Simulation summary

We ran r2SCAN+D3(BJ) on ordered MoS0.5SeTe0.5 [P3m1, no. 156] (P3m1 ordering, 23% unlike pairs) and found that its cell parameter a is 3.324 Å, its cell parameter along the c axis is 13.09 Å, its calculated density is 6.755 g/cm3 and its nearest-neighbor distance averaged over all atoms is 2.522 Å.
We ran GGA-PBE on CN2PbTi2 [P3m1, no. 156] (lattice parameters set to Ti2NiCN2 values) (remark: doubtful) and found that its DOS within ~0.2 eV of EF is 0.094 states/eV per atom.